Computed values

Task: estimate the r2SCAN result for Bi2Au6Ca [P3m1, No. 156].
Answer: Ca 3d PDOS at EF (states/eV/Ca atom) 0.19, Au 5d PDOS at EF (states/eV/Au atom) 0.058, Bi 6s PDOS at EF (states/eV/Bi atom) 0.034 and Bi 6p PDOS at EF (states/eV/Bi atom) 0.52

Task: estimate the r2SCAN+rVV10 result for C11H15N3O3 [P-1].
Answer: theoretical energy band gap 3.06 eV

Task: estimate the r2SCAN+rVV10 result for Cs2YbMgBi2 [P-4m2].
Answer: distance between the nearest magnesium and bismuth atoms 3.11 Å, distance between the nearest ytterbium and bismuth atoms 3.11 Å and distance between the nearest cesium and bismuth atoms 3.98 Å

Q: What does r2SCAN+rVV10 give for Sn3KCl7 [C2/m, No. 12]?
A: The density-of-states mass of conduction electrons is 1.0 m_0, the effective density of states in the conduction band at 300 K is 2.6e+19 per cm³, the energy separation to the next conduction band is 0.70 eV, the mh is 1.5 m_0, the mh* (DOS) is 2.5 m_0 and the effective density of states in the valence band at 300 K is 1e+20 per cm³.

Q: What does r2SCAN give for InRh4Sb3 [Pm, No. 6]?
A: The average QTAIM charge of Rh is -0.53 e, the average QTAIM charge of In is 0.64 e and the average QTAIM charge of Sb is 0.49 e.

Task: estimate the r2SCAN shifted to the HSE06 gap result for LaRbF4 [Pnma, No. 62].
Answer: optical absorption edge at 1 μm⁻¹ (direct transitions only) 9.22 eV, theoretical offset of the absorption onset above the band gap 0.10 eV, optical absorption edge at 10 μm⁻¹ (direct transitions only) 9.43 eV, optical absorption coefficient for vertical transitions at a wavelength of 589 nm 0.00 per μm and ideal PCE at 0.5 μm absorber thickness (direct transitions only) 0.0 %

Q: What does r2SCAN give for Zn4Pt4Sc3 [Immm, No. 71]?
A: The average volume of scandium atoms by Bader partitioning is 11.1 Å³, the average volume of platinum atoms by Bader partitioning is 25.5 Å³ and the average volume of zinc atoms by Bader partitioning is 13.7 Å³.

Q: What does r2SCAN give for Al4ZnNi5 [P4/mmm, No. 123]?
A: The L* value is 69, the a* value is 7, the colour coordinate b* is -4 and the C* (CIELAB color) is 8.

Task: estimate the r2SCAN result for RhErGe [Pnma, No. 62].
Answer: bulk modulus 134 GPa

Q: What does r2SCAN give for CoFe2Ti3 [P4/mmm, No. 123]?
A: The real dielectric function ε1(633 nm) is 8.1 and the imaginary permittivity ε″ at 633 nm is 28.

Task: estimate the r2SCAN shifted to the HSE06 gap result for Cs2PdC2O6 [C2/m, No. 12].
Answer: optical absorption edge at 1 μm⁻¹ (direct transitions only) 3.76 eV, theoretical offset of the absorption onset above the band gap 1.01 eV, optical absorption edge at 10 μm⁻¹ (direct transitions only) 5.05 eV, optical absorption coefficient for vertical transitions at a wavelength of 589 nm 0.00 per μm and ideal PCE at 0.5 μm absorber thickness (direct transitions only) 1.4 %

Q: What does r2SCAN give for Pd2ErSi [Pnma, No. 62]?
A: The average volume of erbium atoms by Bader partitioning is 15.1 Å³, the average volume of palladium atoms by Bader partitioning is 19.6 Å³ and the average volume of silicon atoms by Bader partitioning is 14.3 Å³.